First-principles data

Formula & Case & Functional & Remark & Result \\
\hline
hydroxylated (0001) surface of α-Al$_2$O$_3$ with a bridging OH density of 15.3 nm⁻² & C atom (in a molecule with no bond to the surface; bonded to 2 H and 2 C; one of 2 alike) of intact adsorbed butanal, adsorption density 0.73 nm⁻² & r²SCAN on r²SCAN+rVV10 geometries & - & ground-state q$_{Bader}$(C) 0.05 e; Bader charge on C in the core-hole state, including the charge of the hole -1.08 e; change in adsorbate Bader electron population from the ground state to the core-hole state (overestimates electron transfer) 0.08; highest minus lowest initial-state C 1s core-level shift (CLS) among like atoms 0.14 eV \\
TiN(100) (clean surface) & Ta atom (in C12H29N3Ta; bonded to 3 N, and to N of the surface) of the adsorbed product of the step Ta(NtBu)(NEt2)3 → Ta(NtBu)(NEt2)2* + NEt2*, adsorption density 0.86 nm⁻² & PBEsol ΔSCF on r²SCAN+rVV10 geometries & its lab check passed, but had no case like this; its calibration, in a metal, may not carry over; the product may have lower forms; less sure for a transition metal in a compound & Ta 4f7/2 BE (vs. E$_F$, one-point calibration to experiment) 23.76 eV \\